DFT results

With harmonic transition-state theory on r2SCAN+rVV10//rev-vdW-DF2, we obtain for the reaction Ru(dmpd)2* → Ru(CH3C(CH)CHC(CH2)CH3)(dmpd)* + H* on Ru(0001) precovered with 5.0 O per nm² (1.59 nm² cell, dmpd: 2,4-dimethylpentadienyl) (remark: the same calculation in rev-vdW-DF2 missed its lab check on clean surfaces' barriers; may be too fast, as any rise to the separated fragments isn't counted) a base-10 logarithm of the forward reaction rate constant in s⁻¹ at 200 °C of 11.4, a base-10 logarithm of the forward reaction rate constant in s⁻¹ at 300 °C of 11.8 and a base-10 logarithm of the forward reaction rate constant in s⁻¹ at 400 °C of 12.1.
With LAK on r2SCAN geometries, we obtain for an O atom (bonded to 2 In and 2 Zn; 2.76 Å from the defect) at an O vacancy (charge +2; the missing O was bonded to 2 In and 2 Zn; nearest metals Zn at 2.2 Å, Zn at 2.7 Å, In at 2.8 Å, In at 3.0 Å and Zn at 3.1 Å) in indium zinc oxide (amorphous, 1 In per 2 Zn) (remark: such values missed their lab check; a learned potential made the glass) a ¹⁷O quadrupolar coupling constant C_Q of -1.64 MHz.